Calculated properties

[PBEsol] ZrRhAu (I4mm), Cu substituting for Rh, 1 in 9: energy of substitution = 0.23 eV
[HSE06] La2GeI2, substitutional Se impurity at the I site in a sheet, 1 in 14: theoretical width of the largest electronic gap close to EF = 0.815 eV, theoretical highest occupied to lowest unoccupied eigenvalue gap = 0.000 eV
[HSE06] Ga4BP4Sb (R3m), (11-20) surface, 3.8 Å film: theoretical energy band gap = 2.00 eV
[r²SCAN] Ru2GeSn (P4/mmm): average DOS within approximately ±0.2 eV of the Fermi level = 0.206 states/eV per atom, mean Fermi velocity ⟨vF⟩ = 6.365 10⁵ m/s
[EAM (force field)] rhombohedral Co-Pd-Ni compound CoPd2Ni (R3m) (remark: without LO-TO splitting): highest optical phonon frequency at Γ = 271 cm^-1
[LDA] rhombohedral SrHfP2 (strontium hafnium phosphide) (R3m), (11-20) facet, 7.6 Å film: electron affinity (EA) = 3.21 eV
[PBEsol] orthorhombic Sc7Si2Te2 (Imm2), substitutional Br impurity at the Te site (7-fold site), 1 in 6: average DOS within approximately ±0.4 eV of the Fermi level = 1.022 states/eV per atom
[HISS] Ti3Zn2O (P4132), (001) surface, 8.4 Å film: E_vac − EF = 3.73 eV
[PBEsol] Hf3ZrTi4Ge4 (Amm2): formation energy = -0.75 eV/atom
[PBEsol] tetragonal RhNbO4 (rhodium niobium oxide) (I4_1md), (100) facet, 10.1 Å film: E_vac − EF = 6.08 eV
[HSE06] Zn-In-Ga compound ZnInGa, thin (001)-oriented layer, about 12 Å thick (on the ordered crystal's own axes), with Pb for the outermost Ga: theoretical energy band gap = 0.00 eV
[r2SCAN+SOC] monoclinic Ti-Ta-Mo compound Ti2TaMo6 (C2/m) (remark: doubtful: it includes the strain energy of another functional's geometry): formation energy = -0.08 eV/atom
[HSE06] monoclinic Ca2Rh2Sb (calcium rhodium antimonide) (C2/c): average DOS within approximately ±0.2 eV of the Fermi level = 0.196 states/eV per atom
[HSE06] rhombohedral KRhF6 (potassium rhodium fluoride) (R-3m), (11-20) facet, 11.3 Å film (remark: doubtful: this k-mesh is coarse for a metal): electron affinity (EA) = 8.15 eV
[PBEsol] tetragonal K2AsOF5 (I4mm): εs = 6.0
[HSE06] rhombohedral HfTa2NbC4 (hafnium tantalum niobium carbide) (R3m), (11-20) facet, 7.9 Å film (remark: doubtful: it includes the strain energy of another functional's geometry): surface formation energy = 3.60 J m⁻²
[TM] monoclinic Cu2CdSiSe2Te2 (C2): theoretical width of the largest electronic gap close to EF = 0.393 eV, theoretical highest occupied to lowest unoccupied eigenvalue gap = 0.393 eV
[r²SCAN] triclinic Au-Ga-Sn compound Au5GaSn4 (P1), substitutional In impurity at the Sn site (site 2 of 4), 1 in 12: average DOS within approximately ±0.4 eV of the Fermi level = 0.371 states/eV per atom
[r²SCAN] monoclinic SnSi6 (tin silicide) (C2/m), neutral vacancy on the Sn sublattice, 42-atom cell, Sn-rich: formation energy = 3.05 eV
[PBEsol] trigonal Ca3PdGa3Ge2 (calcium palladium gallium germanide) (P31m), neutral Pd on the Ge site, 54-atom cell: average DOS within approximately ±0.4 eV of the Fermi level = 0.344 states/eV per atom
[HSE06] hexagonal Y6MnAs2 (yttrium manganese arsenide) (P-62m), (10-10) facet, 13.5 Å film (remark: doubtful): E_vac − EF = 2.95 eV
[MACE-MPA-0 (machine-learned potential)] tetragonal Sc-Ti-V-Ir compound ScTiVIr2 (I-4m2) (remark: doubtful: it relaxed to a cell whose proportions differ from the given one's by over 8%): shear modulus (VRH average) = 34.96 GPa, Young's modulus (Voigt–Reuss–Hill average) = 97.08 GPa, C11 = 172.2 GPa, C12 = 118.3 GPa, C13 = 127.7 GPa, C33 = 233.2 GPa
[PBEsol+DMFT] hexagonal NbCoP (niobium cobalt phosphide) (P-62m): largest persistent d-electron local moment in the paramagnet = 0.138 μB, largest equal-time local magnetic moment of any d shell = 1.726 μB, m*/m_band = 1.237
[HISS] monoclinic ordered PbS0.25Se0.75 (C2/m), (010) facet, 8.6 Å film: electron affinity (EA) = 3.29 eV
[HSEsol] monoclinic Cu2MoO5 (copper molybdenum oxide) (C2/m), neutral vacancy on the O sublattice (4-fold site), 32-atom cell: theoretical highest occupied to lowest unoccupied eigenvalue gap = 0.732 eV, total magnetization of the cell = 6 μB, maximum atom-resolved spin moment = 0.745 μB
[r²SCAN] tetragonal Ti2Rh4Ni2B (titanium rhodium nickel boride) (I4/mmm), (101) facet, 8.8 Å film: surface formation energy = 2.37 J m⁻²
[PBEsol] LaIrCoO6 (P312), (11-20) surface, 5.0 Å film: theoretical energy band gap = 0.62 eV
[mBEEF] monoclinic Ru-Pt-Ag compound Ru3Pt2Ag (Cm), (010) facet, 4.1 Å film: E_vac − EF = 4.68 eV
[r²SCAN] tetragonal Au7AgGa2Sb2 (gold silver gallium antimonide) (I4/mmm): lattice parameter along the a axis = 4.006 Å, c-axis lattice parameter = 31.59 Å
[r2SCAN+rVV10+SOC] Nb4Mo5 (I4/mmm), Hf substituting for Nb, 1 in 12 (remark: doubtful: it includes the strain energy of another functional's geometry): energy of substitution = 0.30 eV
[HSE06] orthorhombic KNa2P (potassium sodium phosphide) (Pmmn), (100) facet, 19.6 Å film: mean nearest-neighbor separation = 2.994 Å, height difference between the highest and lowest nuclei in the film = 17.49 Å, minimum interatomic distance = 2.747 Å
[MACE-MPA-0 (machine-learned potential)] tetragonal Mg-Rh-Pt compound MgRh2Pt (P4/mmm), substitutional Pb impurity at the Mg site, 1 in 8: energy of substitution = 1.51 eV